Calculated properties

hexagonal Li5MnOF5 [P-6m2] by r2SCAN+U shifted to the HSE06 gap -> refractive index at long wavelengths 1.48, electronic permittivity 2.18, refractive index at 589 nm 1.49, birefringence at long wavelengths 0.063, birefringence at 589 nm 0.072, Abbe number 42
orthorhombic GeSeBr2 [Pnna] by r2SCAN+rVV10 shifted to the HSE06 gap -> refractive index at long wavelengths 2.09, electronic permittivity 4.37, refractive index at 589 nm 2.18, birefringence at long wavelengths 0.059, birefringence at 589 nm 0.068, Abbe number 15
triclinic TaAsO4 [P-1] by r2SCAN shifted to the HSE06 gap -> refractive index at long wavelengths 2.10, electronic permittivity 4.41, refractive index at 589 nm 2.16, birefringence at long wavelengths 0.112, birefringence at 589 nm 0.131, Abbe number 24
cubic Lu3Al5O12 [Ia-3d] by r2SCAN shifted to the HSE06 gap -> refractive index at long wavelengths 1.81, electronic permittivity 3.26, refractive index at 589 nm 1.82, Abbe number 69, onset of direct absorption at 1 per μm 7.18 eV, calculated onset above band gap 0.54 eV; vs observed: refractive index = 1.83 (garnet, at 589 nm, synthetic)
C24H24MnN6O4 [P-1] by r2SCAN+rVV10 shifted to the HSE06 gap -> refractive index at long wavelengths 1.74, electronic permittivity 3.04, refractive index at 589 nm 1.78, birefringence at long wavelengths 0.232, birefringence at 589 nm 0.251, Abbe number 27
monoclinic SrAgBr2Cl [P21/m] by r2SCAN+rVV10 shifted to the HSE06 gap -> refractive index at long wavelengths 1.89, electronic permittivity 3.56, refractive index at 589 nm 1.93, birefringence at long wavelengths 0.035, birefringence at 589 nm 0.041, Abbe number 28
alpha-Bi2O3 [P21/c] by r2SCAN shifted to the HSE06 gap + spin-orbit coupling -> refractive index at long wavelengths 2.45, electronic permittivity 6.00, refractive index at 589 nm 2.60, birefringence at long wavelengths 0.138, birefringence at 589 nm 0.161, Abbe number 12; vs observed: refractive index = 2.45 (at 589 nm)
MgAl2Se4 [P-42m] by r2SCAN+rVV10 shifted to the HSE06 gap -> refractive index at long wavelengths 2.27, electronic permittivity 5.15, refractive index at 589 nm 2.37, birefringence at long wavelengths 0.014, birefringence at 589 nm 0.021, Abbe number 18
orthorhombic Cs2LiLuBi2 [Ibam] by r2SCAN+rVV10 shifted to the HSE06 gap -> refractive index at long wavelengths 2.67, electronic permittivity 7.11, refractive index at 589 nm 3.46, birefringence at long wavelengths 0.168, birefringence at 589 nm 0.935, onset of direct absorption at 1 per μm 2.10 eV
triclinic CuZnCl4 [P-1] by r2SCAN+rVV10 shifted to the HSE06 gap -> refractive index at long wavelengths 1.91, electronic permittivity 3.66, refractive index at 589 nm 1.98, birefringence at long wavelengths 0.252, birefringence at 589 nm 0.325, Abbe number 15
AgPtAsS2 [Cmc21] by r2SCAN shifted to the HSE06 gap -> refractive index at long wavelengths 3.75, electronic permittivity 14.1, refractive index at 589 nm 3.70, birefringence at long wavelengths 0.095, birefringence at 589 nm 0.661, onset of direct absorption at 1 per μm 1.15 eV
orthorhombic CsBeVO4 [Pnma] by r2SCAN shifted to the HSE06 gap -> refractive index at long wavelengths 1.84, electronic permittivity 3.38, refractive index at 589 nm 1.88, birefringence at long wavelengths 0.012, birefringence at 589 nm 0.012, Abbe number 29
triclinic Rb2Al2V2O9 [P-1] by r2SCAN shifted to the HSE06 gap -> refractive index at long wavelengths 1.72, electronic permittivity 2.95, refractive index at 589 nm 1.75, birefringence at long wavelengths 0.083, birefringence at 589 nm 0.091, Abbe number 33
Sr2TiGeO6 [Fm-3m] by r2SCAN shifted to the HSE06 gap -> refractive index at long wavelengths 2.08, electronic permittivity 4.31, refractive index at 589 nm 2.13, Abbe number 28, onset of direct absorption at 1 per μm 4.52 eV, calculated onset above band gap 0.13 eV
monoclinic K2Pu2SnS6 [C2/m] by r2SCAN+rVV10 shifted to the HSE06 gap -> refractive index at long wavelengths 2.51, electronic permittivity 6.29, refractive index at 589 nm 2.27, birefringence at long wavelengths 0.620, birefringence at 589 nm 0.520, onset of direct absorption at 1 per μm 1.44 eV
half-Heusler LiMgAs by r2SCAN shifted to the HSE06 gap -> refractive index at long wavelengths 2.64, electronic permittivity 6.97, refractive index at 589 nm 2.90, onset of direct absorption at 1 per μm 2.53 eV, calculated onset above band gap 0.59 eV, onset of direct absorption at 10 per μm 3.50 eV
1:2 ordered perovskite Ba3CaTa2O9 by r2SCAN shifted to the HSE06 gap -> refractive index at long wavelengths 2.01, electronic permittivity 4.05, refractive index at 589 nm 2.05, birefringence at long wavelengths 0.020, birefringence at 589 nm 0.022, Abbe number 36
Pb2Bi2S5 [P-3m1] by r2SCAN shifted to the HSE06 gap + spin-orbit coupling -> refractive index at long wavelengths 4.03, electronic permittivity 16.3, refractive index at 589 nm 4.85, birefringence at long wavelengths 0.215, birefringence at 589 nm 0.168, onset of direct absorption at 1 per μm 0.79 eV
tetragonal La2Ni2O5 [P42/m] by r2SCAN+U shifted to the HSE06 gap -> refractive index at long wavelengths 2.23, electronic permittivity 4.96, refractive index at 589 nm 2.32, birefringence at long wavelengths 0.123, birefringence at 589 nm 0.168, Abbe number 17
tetragonal Ba2Se3 [I41md] by r2SCAN+rVV10 shifted to the HSE06 gap -> refractive index at long wavelengths 2.39, electronic permittivity 5.71, refractive index at 589 nm 2.52, birefringence at long wavelengths 0.142, birefringence at 589 nm 0.148, onset of direct absorption at 1 per μm 1.56 eV
monoclinic AgCoF5 [C2/c] by r2SCAN+U shifted to the HSE06 gap -> refractive index at long wavelengths 1.79, electronic permittivity 3.19, refractive index at 589 nm 1.87, birefringence at long wavelengths 0.401, birefringence at 589 nm 0.498, Abbe number 11
AgInSe2 [Pna21] by r2SCAN+rVV10 shifted to the HSE06 gap -> refractive index at long wavelengths 2.71, electronic permittivity 7.33, refractive index at 589 nm 2.82, birefringence at long wavelengths 0.014, birefringence at 589 nm 0.050, onset of direct absorption at 1 per μm 1.12 eV; vs observed: AgInSe2 (I-42d): electronic permittivity = 7.2 (298 K), size of the birefringence = 0.003 (ne > no); AgInSe2 (chalcopyrite, I-42d): refractive index = 2.62 (at 10600 nm)
rhombohedral SrAl2As2 [R-3m] by r2SCAN+rVV10 shifted to the HSE06 gap -> refractive index at long wavelengths 3.13, electronic permittivity 9.77, refractive index at 589 nm 3.84, birefringence at long wavelengths 0.099, birefringence at 589 nm 0.540, onset of direct absorption at 1 per μm 1.68 eV
MgPaBr6 [C2/m] by r2SCAN+rVV10 shifted to the HSE06 gap -> refractive index at long wavelengths 1.84, electronic permittivity 3.37, refractive index at 589 nm 1.87, birefringence at long wavelengths 0.053, birefringence at 589 nm 0.060, Abbe number 36
Rb2UF8 [Imm2] by r2SCAN shifted to the HSE06 gap -> refractive index at long wavelengths 1.60, electronic permittivity 2.55, refractive index at 589 nm 1.63, birefringence at long wavelengths 0.047, birefringence at 589 nm 0.051, Abbe number 24
trigonal K3LiCr2O8 [P-3m1] by r2SCAN shifted to the HSE06 gap -> refractive index at long wavelengths 1.90, electronic permittivity 3.59, refractive index at 589 nm 1.96, birefringence at long wavelengths 0.037, birefringence at 589 nm 0.039, Abbe number 19
KLiPbF6 [P-31c] by r2SCAN shifted to the HSE06 gap -> refractive index at long wavelengths 1.46, electronic permittivity 2.12, refractive index at 589 nm 1.47, birefringence at long wavelengths 0.022, birefringence at 589 nm 0.024, Abbe number 47
Mg10TiSnO8(BO3)4 [C2/m] by r2SCAN shifted to the HSE06 gap -> refractive index at long wavelengths 1.73, electronic permittivity 3.00, refractive index at 589 nm 1.75, birefringence at long wavelengths 0.045, birefringence at 589 nm 0.049, Abbe number 50
tetragonal Ba5Dy8Zn4O21 [I4/m] by r2SCAN shifted to the HSE06 gap -> refractive index at long wavelengths 1.98, electronic permittivity 3.93, refractive index at 589 nm 2.02, birefringence at long wavelengths 0.011, birefringence at 589 nm 0.011, Abbe number 42
Cd5Ga2Se8 [I-4m2] by r2SCAN+rVV10 shifted to the HSE06 gap -> refractive index at long wavelengths 2.53, electronic permittivity 6.40, refractive index at 589 nm 2.81, birefringence at long wavelengths 0.006, birefringence at 589 nm 0.057, onset of direct absorption at 1 per μm 1.83 eV
monoclinic Ba3BiSb [P21/c] by r2SCAN shifted to the HSE06 gap + spin-orbit coupling -> refractive index at long wavelengths 3.18, electronic permittivity 10.1, refractive index at 589 nm 3.16, birefringence at long wavelengths 0.100, birefringence at 589 nm 0.087, onset of direct absorption at 1 per μm 1.04 eV
rhombohedral PbHgBr2 [R-3m] by r2SCAN shifted to the HSE06 gap + spin-orbit coupling -> refractive index at long wavelengths 2.34, electronic permittivity 5.50, refractive index at 589 nm 2.64, birefringence at long wavelengths 0.002, birefringence at 589 nm 0.030, onset of direct absorption at 1 per μm 2.28 eV